With DFT (PBEsol), we obtain for a foreign Bi atom on the (111) crystal face of copper (Cu) in Fm-3m (substitutional Bi in the Cu edge row of a close-packed step (type B, triangular microfacet), Bi–Bi spacing 7.6 Å along the step, unreconstructed vicinal (332) with 11.7 Å terraces) a height above the unrelaxed step edge of 0.40 Å, an offset from the unrelaxed step edge towards the lower terrace of 0.21 Å and a shortest Bi-Cu distance of 2.65 Å.